α-cristobalite SiO2(101) with 4.9 OCH3 per nm², etch step (*O)3Si(OCH3) + H2O(g) → (*O)3Si(OH) + CH3OH(g) (H2O replacing OCH3), 1.63 nm² cell by r2SCAN+rVV10 (remark: this method missed its lab check on barriers) => barrier height ΔE‡ above the adsorbed pre-reaction complex 1.48 eV, transition-state energy minus the sum of the isolated reactant energies 1.00 eV, energy barrier for the back reaction from the adsorbed product complex 1.28 eV